First-principles data

Compound & Space group & Method & Result \\
\hline
YSc2Rh & Pnma & r2SCAN & EFG tensor eigenvalue V$_{zz}$ for Y -4.82 ×10²¹ V/m²; electric field gradient asymmetry η at the yttrium nucleus 0.89; EFG tensor eigenvalue V$_{zz}$ for Sc 2.30 ×10²¹ V/m²; electric field gradient asymmetry η at the scandium nucleus 0.72; absolute value of eQV_zz/h at the scandium nucleus 12.2 MHz; highest nuclear quadrupole resonance frequency of scandium 2.48 MHz \\
Co$_{2}$MnGe & P4/mmm, No. 123 & r2SCAN & average interband contribution to Im(ε) in the 800–2500 nm range 25 \\